Q: What does HSE06 ΔSCF on r²SCAN+rVV10 geometries give for a surface Hf atom (bonded to 6 O, and to I of the adsorbate; 1.5 Å below the adsorbate-free surface's top heavy atom) beside the adsorbed product of the step O-HfI3* + H2O → O-HfI2(OH)* + HI (earlier: HfI4 binds at O-H and loses I as HI) on hydroxylated (-111) surface of monoclinic HfO2 with 2.3 terminal and 2.3 bridging OH groups per nm² (θ = 0.76 nm⁻²) (remark: its lab check passed, but had no case like this; the product may have lower forms; less sure for a transition metal in a compound)?
A: The core-level Hf 4f7/2 binding-energy shift (relative to the substrate's own line) is 0.31 eV.